{"formula": "Ti3Ta2NbC6", "sg": "P2/m, #10", "xc": "SCAN", "remark": "doubtful: it includes the strain energy of another functional's geometry", "energy of mixing from TiTaC2 and TiNbC2 in the P2/m structure [meV/atom]": -0.849}
{"formula": "Ti3TaNb2C6", "sg": "P2/m", "xc": "SCAN", "remark": "doubtful: it includes the strain energy of another functional's geometry", "energy of mixing from TiTaC2 and TiNbC2 in the P2/m structure [meV/atom]": 0.291}